Simulation summary

When MnFe3Pt2Co2 in Amm2 is calculated with LAK (remark: doubtful: it includes the strain energy of another functional's geometry), the formation energy from the elements is -0.20 eV/atom.
We ran r2SCAN+rVV10 on TiNbCN in P3m1 and found that its formation energy from the elements is -1.23 eV/atom.
When MnFeNi2 in I4/mmm is calculated with GGA-PBEsol (remark: doubtful: it includes the strain energy of another functional's geometry), the formation energy from the elements is 0.04 eV/atom.
We ran PET-OMat-S+D3(BJ) (machine-learned potential) on CsVI3 in P63/mmc and found that its formation energy from the elements is -1.17 eV/atom.
When HfTiSiGe in Pmmm (m/n superlattice, m = 1, n = 1) is calculated with optB86b-vdW, the formation energy from the elements is -0.48 eV/atom.
When BaPtAl in P-6m2 is calculated with PET-OMat-S (machine-learned potential), the formation energy from the elements is -0.73 eV/atom.
We ran r²SCAN on CuAuAgIn in P4/mmm (m/n superlattice, m = 1, n = 1) (remark: doubtful: it includes the strain energy of another functional's geometry) and found that its formation energy from the elements is -0.04 eV/atom.
We ran r2SCAN+SOC on Zr2MoWGe4Si4 in Pmc21 (m/n superlattice, m = 2, n = 2) (remark: doubtful: it includes the strain energy of another functional's geometry) and found that its formation energy from the elements is -0.18 eV/atom.
When ordered AlSb0.5As0.5 in P-4m2 (m/n superlattice, m = 1, n = 1) is calculated with GGA-PBE, the formation energy from the elements is -0.29 eV/atom.
When SnPbSi2CGe3 in Pmm2 (m/n superlattice, m = 1, n = 1) is calculated with GGA-PBE, the formation energy from the elements is 0.36 eV/atom.
When Ga2AlAs2Sb in Imm2 is calculated with PW91 (remark: doubtful: it includes the strain energy of another functional's geometry), the formation energy from the elements is -0.30 eV/atom.
We ran PET-MAD-S 1.6 (machine-learned potential) on Cu2ZnSnSe2S2 in P-4 (m/n superlattice, m = 2, n = 2) and found that its formation energy from the elements is -0.54 eV/atom.